{"compound": "(1̄11) facet of monoclinic HfO₂, bare before replacement of O by 2 F at 3.1 nm⁻²", "system": "recoil ejection of HfF from the surface, kick along the outward normal to the group HfF as a whole with ligands that it shared with its neighbours, which has 4 Hf-O, 2 Hf-F and 1 F-Hf bonds to the surface and whose Hf lies 1.78 Å below the highest atom, 1.31 nm² cell at 0 K", "method": "r²SCAN+rVV10 on r²SCAN geometries", "remark": "not checked against measurements", "energy cost of removing a neutral HfF group with both fragment and surface held rigid [eV]": 22.34}
{"compound": "zinc-blende gallium(III) arsenide", "system": "chlorine on the arsenic site, net spin 1 μB at charge +1 and 0 μB at charge 0", "method": "DD-r²SCAN", "remark": "one charge is never the lowest (negative U); such values missed their lab check", "E_rel (q = 0, from the q = +1 geometry) [eV]": 0.65}
{"compound": "clean m-ZrO₂(1̄11)", "system": "W atom (in Cl5W; bonded to 5 Cl, and to O of the surface) of reacted WCl6 (split into Cl5W (on O and Zr) and Cl (on Zr)), coverage 0.75 per nm²", "method": "r²SCAN on r²SCAN+rVV10 geometries", "remark": "other products may be lower", "Bader atomic charge q(W) in the electronic ground state [e]": 2.60}
{"compound": "α-Al₂O₃(0001) (hydroxylated, bridging OH: 15.3 nm⁻²)", "system": "band of the rock of CH3 bonded to Si (mixed with the bend of OH bonded to two Al; 4 modes per cell) at the reacting site before the step O-H* + O-SiMe2(NMe2)* → (O)2SiMe2* + HNMe2 (earlier: SiMe2(NMe2)2 binds at O-H and loses NMe2 as HNMe2), 1.4 nm² cell", "method": "r²SCAN+rVV10", "portion of the band attributable to the stated motion [%]": 59}
{"compound": "α-cristobalite SiO₂(101) at a hydroxyl coverage of 4.9 nm⁻² (one OH per silanol Si)", "system": "reaction Si-O-H* + SiH(NMe2)3 → Si-O-SiH(NMe2)2* + HNMe2 (next cycle's ligand exchange; following O-H* + SiCl4 → O-SiCl3* + HCl and then O-SiCl3* + H2O → O-SiCl2(OH)* + HCl and then O-SiCl2(OH)* + H2O → O-SiCl(OH)2* + HCl and then O-SiCl(OH)2* + H2O → O-Si(OH)3* + HCl; the grafted Si is bonded to one O of the surface), 1.63 nm² cell", "method": "rev-vdW-DF2//r²SCAN+rVV10", "remark": "r2SCAN+rVV10 missed its lab check on barriers", "reaction barrier with respect to the adsorbed initial state [eV]": 0.62, "TS energy relative to isolated reactants [eV]": -0.48, "backward activation energy from the adsorbed product complex [eV]": 0.68, "overall energy barrier including desorption (largest rise from any state to a subsequent one) [eV]": 0.62}
{"compound": "reaction of adsorbed ZnI with adsorbed H to form adsorbed Zn and adsorbed HI on Cu(111)", "method": "harmonic transition-state theory on rev-vdW-DF2", "remark": "this method missed its lab check on barriers; an adsorbate has partly split; only an estimate, as no saddle converged", "lg(kf/s⁻¹) at 200 °C, site-normalised, unit coverages": -2.2, "lg(kf/s⁻¹) at 300 °C, site-normalised, unit coverages": 0.7, "lg(kf/s⁻¹) at 400 °C, site-normalised, unit coverages": 2.8}
{"compound": "tellurobismuthite (bismuth(III) telluride)", "system": "cobalt interstitial", "method": "HSE06 hybrid DFT", "remark": "a lower state may be missing; this method missed its lab check on levels", "zero-phonon line (ZPL) for hole capture at q = +1 [eV]": 0.44, "lattice relaxation energy for hole capture by the +1 charge state [eV]": 0.17, "luminescence band maximum for radiative capture of a hole by the defect with charge +1 [eV]": 0.27, "photoluminescence linewidth at 300 K for recombination of a valence-band hole with the defect in charge state +1 [eV]": 0.22}
{"compound": "AlIr", "space_group": "No. 221", "system": "randomly distributed substitutional F on Ir sites, 11.8 per 100 lattice sites, or 24% of the Ir sites", "method": "LDA on PBEsol geometries", "remark": "the lattice partly rebuilt itself on relaxing; not fully relaxed", "DOS at EF [states/(eV atom)]": 0.23}
{"compound": "Ag-decorated coherent Ir(111)/Ru(0001) interface", "system": "most stable site, one solute atom per 0.77 nm², matched at 1:1 surface cells, rotated by 0°, Ru strained by 0.5% and 0.5%", "method": "r2SCAN meta-GGA", "remark": "an idealized interface, with no sites tried inside the Ru", "shortest Ag-Ir distance from the solute [Å]": 2.75, "Bader charge of solute Ag [e]": 0.20, "site volume of the Ag solute from Voronoi tessellation [Å^3]": 14.9}
{"compound": "monoclinic HfO₂, space group P21/c, with Mg on 3.12% and Mo on 3.12% of cation sites", "system": "stress-free, one quasi-random Hf30MgMoO64 cell", "method": "GGA-PBEsol", "remark": "not checked against measurements", "mean electronic dielectric constant": 5.09}
{"compound": "HfZrO₄ (HZO)", "space_group": "No. 7", "system": "gallium on the hafnium site paired with the hydrogen interstitial, polar orthorhombic phase, Hf and Zr in alternate (001) planes, charge -1, spin 1/2, about C1 symmetry, nucleus: O with 1 Hf at 1.98 Å and 1 Zr at 2.04 Å, 2.47 Å from the atom with the most spin", "method": "HSE06 hybrid DFT", "remark": "this charge is never the stable one", "smallest-magnitude principal value of the ¹⁷O hyperfine tensor [MHz]": -39.0, "principal component of A(¹⁷O) with the second-largest magnitude [MHz]": -39.2, "principal component of A(¹⁷O) with the largest absolute value [MHz]": -55.4, "core spin-polarisation contribution to A_iso(¹⁷O) [MHz]": 3.67}
{"compound": "gas-phase ion-pair formation e⁻ + HfCl2(OMe)2 → HfCl2(OMe)⁺ + OCH3⁻ + e⁻", "method": "CCSD(T)//ωB97X-D3(BJ)", "remark": "not checked against measurements", "thermochemical threshold at 0 K [eV]": 10.93}
{"compound": "reaction of SiH₂Cl₂ with HBr to form SiH₂BrCl and HCl in the gas phase", "method": "transition-state theory with Eckart tunneling on CCSD(T)//ωB97X-D3(BJ)", "remark": "the same calculation in ωB97M-V missed its lab check on rates; its basis overbinds saddles with such heavy atoms, so the barrier is probably too low", "log10 of the bimolecular rate constant in cm³/(molecule·s) at 100 °C (high-pressure limit)": -34.5, "log10 of the bimolecular rate constant in cm³/(molecule·s) at 200 °C (high-pressure limit)": -29.9, "log10 of the bimolecular rate constant in cm³/(molecule·s) at 300 °C (high-pressure limit)": -26.9, "log10 of the bimolecular rate constant in cm³/(molecule·s) at 400 °C (high-pressure limit)": -24.7}
{"compound": "amorphous InGaZnO_x (In/Ga/Zn molar ratio 3/1/2)", "system": "Ga atom (bonded to 4 O; 3.81 Å from the defect) at interstitial H (charge +1; as a hydroxyl; nearest metals Zn at 2.3 Å, Zn at 2.5 Å, Zn at 2.8 Å, Ga at 3.1 Å and Zn at 3.1 Å)", "method": "HSE06 on r²SCAN geometries", "remark": "such values missed their lab check; a learned potential made the glass", "quadrupole interaction constant C_Q of the ⁷¹Ga nucleus [MHz]": 11.1}
{"compound": "0.5 ML O(3-fold hollow)/Mo(110)-(2×1)", "system": "C atom (in C3H8N; bonded to 2 H, N and C) of reacted Hf(NEtMe)4 (split into C9H24HfN3 (on Mo and O) and C3H8N (on Mo)), coverage 0.55 per nm²", "method": "RPBE ΔSCF on r²SCAN+rVV10 geometries", "remark": "its lab check passed, but had no case like this; other products may be lower", "C 1s core-level binding energy (CLBE, Fermi-level reference, aligned to one measured peak) [eV]": 285.17}
{"compound": "the reactant complex of the gas-phase reaction Hf(CH3O)(MeCp)2(CH3) + HOSiH2OSiH2OH → Hf(OSiH2OSiH2OH)(MeCp)2(CH3) + CH3OH", "system": "singlet; path: proton relay through the neighboring OH; second reactant: a molecular model of a pair of neighbouring silanols; surface modeled: silica", "method": "PBE0-D3(BJ)//ωB97X-D3(BJ)", "remark": "not checked against measurements", "enthalpy at 298 K with respect to the infinitely separated reactants [kJ/mol]": -59.4}